[BEEF-vdW] Sc4In3N7 in R3m, rhombohedral, uniaxial [0001] strain of -1.5%: volume = 12 Å3/atom
[mBEEF] cubic titanium trialuminide, (001) plane strained biaxially by +0.5%: volume = 15 Å3/atom